Calculations on an O atom (bonded to 3 In; 3.81 Å from the defect) at an O vacancy (charge +2; the missing O was bonded to 2 In and 1 Zn; nearest metals In at 2.1 Å, Zn at 2.4 Å, In at 3.0 Å, Zn at 3.0 Å and In at 3.2 Å) in amorphous In-Zn oxide (In:Zn = 2:1) with DFT-r2SCAN (remark: not checked against measurements; a learned potential made the glass; includes a lasting rearrangement of the glass; without the cell's charged background, about 0.2 eV higher per unit of positive charge; with the core hole its sign may differ) yield an initial-state O 1s core-level binding energy shift relative to the O average in the defect-free film of 0.17 eV and an initial-state ΔBE(O 1s) vs. the same atom without the defect of 0.32 eV.